| Compound | Symmetry | System | Functional | Remark | Result |
|---|---|---|---|---|---|
| pristine Mo(110) | - | reaction MoOCl4 → MoOCl3* + Cl* at a full inhibitor layer of ethanol (bound by EtOH → C2H5O* + ½ H2; 5.9 per nm²), simulation cell cross-section 1.54 nm² | rev-vdW-DF2//r2SCAN+rVV10 | not checked against measurements; a product has no bond to the surface, and might desorb; the inhibitors move aside, over an unknown barrier | reaction energy (from the separated reactants to the adsorbed products) -2.71 eV |
| beta-gallia | C2/m, #12 | C_Ga center, tetrahedral Ga site, +1 charge state, off-center C, free-carrier scattering neglected, defect concentration 1 × 10²⁰ cm⁻³ | PBEsol (partly with r2SCAN force constants) + T-matrix and Boltzmann transport | the same calculation in r2SCAN missed its lab check on dopants that give free carriers; the defect's scattering is probably a little low; the longest shear waves are probably too slow | mean phonon-defect scattering rate from the force-constant change alone (1 THz) 0.89 ns⁻¹ |